Computed values

Compound; Symmetry; Case; Functional; Remark; ΔE_sub [eV]
rhombohedral Bi; R-3m; Sb substituting for Bi, 1 in 32; r²SCAN; -; 0.01
RbCN5O2; P1; Ba substituting for Rb, 1 in 4; HSE; doubtful: it includes the strain energy of another functional's geometry; -2.25